Task: estimate the harmonic transition-state theory on optB88-vdW//rev-vdW-DF2 result for the elementary step Ru(CO)₄* → Ru(CO)₃* + CO* on Ru(0001) at an O precoverage of 7.9 nm⁻² (supercell area of 1.02 nm²) (remark: the same calculation in rev-vdW-DF2 missed its lab check on clean surfaces' barriers).
Answer: log10 k_fwd (s⁻¹) at 200 °C 11.2, log10 k_fwd (s⁻¹) at 300 °C 11.5, log10 k_fwd (s⁻¹) at 400 °C 11.7, log₁₀(k_−1/s⁻¹), reverse step, per site with θ = 1 for each reacting adsorbate, T = 300 °C 9.4 and base-10 logarithm of the reaction probability per incident gas molecule at 300 °C, if not blocked by the layer 0.0

Task: estimate the harmonic transition-state theory on optB88-vdW//rev-vdW-DF2 result for the reaction SiH2Br* → SiHBr* + H* on Si-terminated Mo3Si(110) (remark: the same calculation in rev-vdW-DF2 missed its lab check on barriers).
Answer: log10 k_fwd (s⁻¹) at 200 °C 9.2, log10 k_fwd (s⁻¹) at 300 °C 9.9, log10 k_fwd (s⁻¹) at 400 °C 10.4 and log₁₀(k_−1/s⁻¹), reverse step, per site with θ = 1 for each reacting adsorbate, T = 300 °C 11.8

Task: estimate the harmonic transition-state theory on rev-vdW-DF2 result for Ta(CH₃OH)(CH₃O)N* → Ta(CH₃O)N* + CH₃OH* on the N-terminated ε-TaN(101̄1) surface (remark: this method missed its lab check on barriers; the barrier may be far too high, as the path may not begin at the reactant's lowest pose).
Answer: log10 k_fwd (s⁻¹) at 200 °C 7.3, log10 k_fwd (s⁻¹) at 300 °C 8.6, log10 k_fwd (s⁻¹) at 400 °C 9.5 and log₁₀(k_−1/s⁻¹), reverse step, per site with θ = 1 for each reacting adsorbate, T = 300 °C 6.0

Q: What does harmonic transition-state theory on RPBE//rev-vdW-DF2 give for CH₃C(CH)OH* dissociation to CH₃C(C)OH* + H* at the (211) surface of rhodium?
A: The log10 k_fwd (s⁻¹) at 200 °C is 8.0, the log10 k_fwd (s⁻¹) at 300 °C is 8.9, the log10 k_fwd (s⁻¹) at 400 °C is 9.5 and the log₁₀(k_−1/s⁻¹), reverse step, per site with θ = 1 for each reacting adsorbate, T = 300 °C is 7.9.

Q: What does harmonic transition-state theory on r²SCAN+rVV10//rev-vdW-DF2 give for the MoOF₄* + H* → MoOF₃* + HF* step on the (110) surface of Mo (remark: the same calculation in rev-vdW-DF2 missed its lab check on barriers; the saddle is only one stage's, and another may be higher; DFT didn't follow the whole path)?
A: The log10(k_f/s⁻¹) at 200 °C, per site at unit coverages is -3.4, the log10(k_f/s⁻¹) at 300 °C, per site at unit coverages is -0.5, the log10(k_f/s⁻¹) at 400 °C, per site at unit coverages is 1.5 and the log₁₀(k_−1/s⁻¹), reverse step, per site with θ = 1 for each reacting adsorbate, T = 300 °C is 9.5.

Task: estimate the harmonic transition-state theory on optB88-vdW//rev-vdW-DF2 result for the reaction Ir(acac)(CO)2* → Ir(CH3C(O)CC(CH3)O)(CO)2* + H* on Ir(111) precovered with 2.5 acac per nm² (1.61 nm² cell, acac: acetylacetonate) (remark: the same calculation in rev-vdW-DF2 missed its lab check on clean surfaces' barriers; may be too fast, as any rise to the separated fragments isn't counted).
Answer: log10 k_fwd (s⁻¹) at 200 °C 1.8, log10 k_fwd (s⁻¹) at 300 °C 3.6, log10 k_fwd (s⁻¹) at 400 °C 4.8 and base-10 logarithm of the reaction probability per incident gas molecule at 300 °C, if not blocked by the layer -2.0

Task: estimate the harmonic transition-state theory on rev-vdW-DF2 result for the reaction Mo(NH)F5* → MoF5* + NH* on Mo/N-terminated β-Mo2N(001) (remark: this method missed its lab check on barriers).
Answer: log10 k_fwd (s⁻¹) at 200 °C 9.9, log10 k_fwd (s⁻¹) at 300 °C 10.2, log10 k_fwd (s⁻¹) at 400 °C 10.5 and log₁₀(k_−1/s⁻¹), reverse step, per site with θ = 1 for each reacting adsorbate, T = 300 °C -6.3

Q: What does harmonic transition-state theory on RPBE//rev-vdW-DF2 give for the CH₃CN* + O* → CH₂CN* + OH* step on the (110) surface of W?
A: The log10(k_f/s⁻¹) at 200 °C, per site at unit coverages is -7.2, the log10(k_f/s⁻¹) at 300 °C, per site at unit coverages is -3.7, the log10(k_f/s⁻¹) at 400 °C, per site at unit coverages is -1.3 and the log₁₀(k_−1/s⁻¹), reverse step, per site with θ = 1 for each reacting adsorbate, T = 300 °C is 10.8.

Q: What does harmonic transition-state theory on rev-vdW-DF2 give for the dissociation of adsorbed NiI₂ into adsorbed NiI and I on the Ni/Si-terminated NiSi(111) surface (remark: this method missed its lab check on barriers)?
A: The log10 k_fwd (s⁻¹) at 200 °C is 11.6, the log10 k_fwd (s⁻¹) at 300 °C is 11.8, the log10 k_fwd (s⁻¹) at 400 °C is 11.8 and the log₁₀(k_−1/s⁻¹), reverse step, per site with θ = 1 for each reacting adsorbate, T = 300 °C is 6.8.

Task: estimate the harmonic transition-state theory on rev-vdW-DF2 result for the reaction SiH3OCH(CH3)2* → CH3CH(CH3)O* + SiH3* on Si-terminated C49-TiSi2(021) (axes a < c < b) (remark: this method missed its lab check on barriers; DFT didn't follow the whole path).
Answer: log10 k_fwd (s⁻¹) at 200 °C 4.9, log10 k_fwd (s⁻¹) at 300 °C 6.2, log10 k_fwd (s⁻¹) at 400 °C 7.1, log₁₀(k_−1/s⁻¹), reverse step, per site with θ = 1 for each reacting adsorbate, T = 300 °C -5.2 and log10 of the reactive uptake coefficient per gas-surface collision at T = 300 °C -6.3

Task: estimate the harmonic transition-state theory on r²SCAN+rVV10//rev-vdW-DF2 result for the splitting of cyclo[CH₂CH₂CH₂CH₂CH₂CH₂CHCH] into cyclo[CH₂CH₂CH₂CHCH₂CH₂CHCH] and atomic hydrogen on silicon-terminated IrSi(011) (all species adsorbed, axes b < a < c) (remark: the same calculation in rev-vdW-DF2 missed its lab check on barriers).
Answer: log10 k_fwd (s⁻¹) at 200 °C -4.5, log10 k_fwd (s⁻¹) at 300 °C -1.5, log10 k_fwd (s⁻¹) at 400 °C 0.6, log₁₀(k_−1/s⁻¹), reverse step, per site with θ = 1 for each reacting adsorbate, T = 300 °C -6.1 and log10 of the reactive uptake coefficient per gas-surface collision at T = 300 °C -5.3

Q: What does harmonic transition-state theory on rev-vdW-DF2 give for the CH₃N(C)CH₂CH(CH₃)O* + O* → CH₃N(C)CH₂CH(CH₂)O* + OH* step on the (111) surface of Ni (remark: this method missed its lab check on barriers)?
A: The log10(k_f/s⁻¹) at 200 °C, per site at unit coverages is -5.8, the log10(k_f/s⁻¹) at 300 °C, per site at unit coverages is -2.5, the log10(k_f/s⁻¹) at 400 °C, per site at unit coverages is -0.2 and the log₁₀(k_−1/s⁻¹), reverse step, per site with θ = 1 for each reacting adsorbate, T = 300 °C is 3.9.

Q: What does harmonic transition-state theory on r²SCAN+rVV10//rev-vdW-DF2 give for CH₃N(CH₃)CH₂CHN(CH₃)CH₃(ads) → CH₃N(CH₃)CH₂CH(ads) + N(CH₃)₂(ads) on CoSi₂(111) with Si termination (remark: the same calculation in rev-vdW-DF2 missed its lab check on barriers)?
A: The log10 k_fwd (s⁻¹) at 200 °C is 7.1, the log10 k_fwd (s⁻¹) at 300 °C is 8.3, the log10 k_fwd (s⁻¹) at 400 °C is 9.1 and the log₁₀(k_−1/s⁻¹), reverse step, per site with θ = 1 for each reacting adsorbate, T = 300 °C is -2.2.

Q: What does harmonic transition-state theory on RPBE//rev-vdW-DF2 give for the reaction Ru(tmm)* → Ru* + tmm* on Ru/Si-terminated CsCl-type RuSi(110) (tmm: trimethylenemethane)?
A: The log10 k_fwd (s⁻¹) at 200 °C is -8.7, the log10 k_fwd (s⁻¹) at 300 °C is -5.0, the log10 k_fwd (s⁻¹) at 400 °C is -2.3 and the log₁₀(k_−1/s⁻¹), reverse step, per site with θ = 1 for each reacting adsorbate, T = 300 °C is 2.8.